First-principles data

a single He atom on suspended single-layer h-BN containing a double vacancy was studied in HSE06-D3(BJ) on r2SCAN+rVV10 geometries (remark: r2SCAN+rVV10 missed its lab check on the few such cases measured; partly strain, at r2SCAN+rVV10's lattice constant), where its permeation TS energy (gas-phase reference) equals 1.50 eV and its energy difference between the permeation transition state and the physisorbed state equals 1.51 eV. one O₂ molecule on free-standing graphene with a single-ring six-atom vacancy cluster edged by 6 C-H groups (one H per rim carbon) was studied in RPBE-D3(0) on r2SCAN+rVV10 geometries (remark: r2SCAN+rVV10 missed its lab check on the few such cases measured; the gas may also react with the sheet; partly strain, at r2SCAN+rVV10's lattice constant), where its permeation TS energy (gas-phase reference) equals 0.91 eV and its energy difference between the permeation transition state and the physisorbed state equals 1.04 eV.